- a free-standing (-111) film of 6 cation layers cut from monoclinic (P21/c) HfO2, bare, doped with 2 In for Hf and 1 O vacancy per 44 Å² cell, dopants in the second cation layer: r2SCAN on r2SCAN+rVV10 geometries (remark: the same calculation in r2SCAN+rVV10 missed its lab check; includes a move of the O vacancy to the surface) segregation energy of In from the film's middle, negative if favorable -0.292 eV per In